- HfZrO4 (Pc), Sc on Hf's site next to interstitial H, polar orthorhombic phase, Hf and Zr in alternate (001) planes, charge -1, spin 1/2, about C1 symmetry, nucleus: Sc with 7 O at 2.10 to 2.32 Å and 1 H at 2.36 Å, part of the defect, 3.77 Å from the atom with the most spin: HSE06 hybrid DFT (remark: not checked against measurements; this charge is never the stable one) CQ(⁴⁵Sc) -7.97 MHz, EFG asymmetry parameter η 0.88
- wurtzite GaN (P63mc), As on N's site next to Sc on Ga's site, charge +2, spin 1, about Cs symmetry, nucleus: Sc with 4 N at 2.04 to 2.26 Å, 1 As at 2.52 Å and 3 Ga at 2.73 Å, part of the defect, 2.52 Å from the atom with the most spin: DD-PBE0 on HSE06 geometries (remark: not checked against measurements) CQ(⁴⁵Sc) -17.4 MHz